First-principles data

r2SCAN run on calcium iridium hydride Ca2IrH6 [Fm-3m] finished: heat of formation = -0.67 eV atom⁻¹
r²SCAN+rVV10 run on Na2HgF2 [I4/mmm] finished: heat of formation = -2.26 eV atom⁻¹
r2SCAN run on lithium hydride Li3H2 [P-3m1] finished: heat of formation = -0.34 eV atom⁻¹
r²SCAN+D3 run on BiICl2 [Pnma] finished: heat of formation = -0.93 eV atom⁻¹
r2SCAN run on Y4MgAg3 intermetallic [Im-3m] finished: heat of formation = -0.25 eV atom⁻¹
HSE06+D3 run on PdSBr2 [P-1] finished: heat of formation = -0.30 eV atom⁻¹
r²SCAN+rVV10 run on CaTe2 [Pa-3] finished: heat of formation = -1.20 eV atom⁻¹
LDA run on calcium tantalum nitride Ca2TaN3 [C2/m] finished: heat of formation = -1.60 eV atom⁻¹
r2SCAN run on Re2Os4AlB5 [P-6m2] finished: heat of formation = -0.23 eV atom⁻¹
r2SCAN run on BaTiOF4 [C2] finished: heat of formation = -3.83 eV atom⁻¹
r2SCAN run on 1T-platinum disulfide finished: heat of formation = -0.45 eV atom⁻¹; vs lab value: formation enthalpy -108.8 kJ/mol
r2SCAN run on RbAuH2 [P63/mmc] finished: heat of formation = -0.27 eV atom⁻¹